C at the Σ17 (410)[001] symmetric tilt grain boundary in fcc Cu, interstitial site, solute coverage 1.26 atoms/nm² / r²SCAN / nearest-neighbour C–Cu spacing (minimum): 1.95 Å / Bader charge of the C solute: -1.05 e / increase in normal expansion over the pure, solute-free grain boundary: 0.04 Å